Computed values

Within r2SCAN, the (110) surface plane of MgCd intermetallic [Pmma] (slab thickness = 8.2 Å) (remark: doubtful: it includes the strain energy of another functional's geometry) is found to have a surface energy of 0.6 J/m2.

Within CHGNet 0.3.0 (machine-learned potential), the Pb2 Se1 Te1(010) surface [Pmc21] (slab thickness = 22.6 Å) is found to have a surface energy of 0.2 J/m2.

The (100) surface plane of magnesium manganese germanide (MgMnGe) [P4/nmm] (slab thickness = 3.9 Å) was studied in RPBE (remark: doubtful: it includes the strain energy of another functional's geometry), where its surface energy equals 1.0 J/m2.

Within MACE-MPA-0 (machine-learned potential), the Cu4 O1 S1(110) surface [P-43m] (slab thickness = 9.6 Å) is found to have a surface energy of 0.4 J/m2.

Within PBE, the chalcopyrite CGSe(110) surface [I-42d] (slab thickness = 5.9 Å) (remark: doubtful: it includes the strain energy of another functional's geometry) is found to have a surface energy of 0.4 J/m2.

Within PBE+D3(BJ), the As1 Br1 Cd2(11-20) surface [P3m1] (slab thickness = 6.7 Å) (remark: doubtful: it includes the strain energy of another functional's geometry) is found to have a surface energy of 0.3 J/m2.

The (010) surface plane of titanium(IV) oxide (TiO2) [Pnma] (slab thickness = 5.6 Å) was studied in MACE-MPA-0 (machine-learned potential) (remark: doubtful), where its surface energy equals 0.2 J/m2. Experimentally, TiO2 (rutile, P42/mnm) has a mean surface energy of 2.2 J/m² (anhydrous surface).

the alpha-plumbous fluoride(010) surface [Pnma] (slab thickness = 3.9 Å) was studied in PBEsol, where its surface energy equals 0.2 J/m2.

Within SevenNet-0 (machine-learned potential), the Al3 As2 P1(100) surface [I-4m2] (slab thickness = 7.9 Å) is found to have a surface energy of 0.6 J/m2.

the antifluorite dipotassium monosulfide(111) surface (slab thickness = 12.9 Å) was studied in LDA, where its surface energy equals 0.3 J/m2.

the As1 Ga1 In1 N1(11-20) surface [R3m] (slab thickness = 7.4 Å) was studied in PBE+D3 (remark: doubtful: it includes the strain energy of another functional's geometry), where its surface energy equals 0.1 J/m2.

Within PBEsol, the (100) surface of OsSb2 [Pnnm] (8.9 Å film) is found to have a surface energy of 2.1 J/m2.

The (111) surface of Ru3Sb [Pm-3m] (9.0 Å film) was studied in PBE (remark: doubtful: it includes the strain energy of another functional's geometry), where its surface energy equals 1.1 J/m2.

The (010) surface of Cd2HgSeTe2 [Imm2] (6.9 Å film) was studied in LDA (remark: doubtful: it includes the strain energy of another functional's geometry), where its surface energy equals 0.4 J/m2.

the Al4 Ge1 O8(001) surface [C2/m] (slab thickness = 7.6 Å) was studied in AM05 (remark: doubtful: it includes the strain energy of another functional's geometry), where its surface energy equals 1.7 J/m2.

the H1 I1 Ni1(11-20) surface [P63/mmc] (slab thickness = 8.8 Å) was studied in PBE, where its surface energy equals 0.2 J/m2.

Within PBE, the (100) surface plane of titanium monosilicide (TiSi) [Cmmm] (slab thickness = 14.5 Å) is found to have a surface energy of 1.6 J/m2.

the α-zirconium(0001) surface [P63/mmc] (slab thickness = 10.2 Å) was studied in PBEsol, where its surface energy equals 1.8 J/m2. As measured, Zr (α (hcp), P63/mmc) has a mean surface energy of 1.9 J/m².

The (001) surface of stishovite (SiO2) [P42/mnm] (8.1 Å film) was studied in PW91 (remark: doubtful: it includes the strain energy of another functional's geometry), where its surface energy equals 2.6 J/m2. In the lab, SiO2 (amorphous) shows a mean surface energy of 0.259 J/m² (296 K, surface in air, HF solution calorimetry).

Within PBEsol, the (10-10) surface plane of aluminum indium gallium antimonide (Al2InGa3Sb6) [P31m] (slab thickness = 13.1 Å) is found to have a surface energy of 0.5 J/m2.

the ThCr2Si2-type BaRu2As2(101) surface (slab thickness = 4.0 Å) was studied in r2SCAN (remark: doubtful: it includes the strain energy of another functional's geometry), where its surface energy equals 1.3 J/m2.

Within AM05, the (11-20) surface of ScCu2AlO4 [P-3m1] (6.0 Å film) (remark: doubtful: it includes the strain energy of another functional's geometry) is found to have a surface energy of 1.1 J/m2.

the S2 Se1 Zn3(010) surface [Imm2] (slab thickness = 11.6 Å) was studied in CHGNet 0.3.0 (machine-learned potential), where its surface energy equals 0.4 J/m2.

Within PBE, the (001) surface of B20 CoSi [P213] (8.8 Å film) (remark: doubtful: it includes the strain energy of another functional's geometry) is found to have a surface energy of 1.9 J/m2.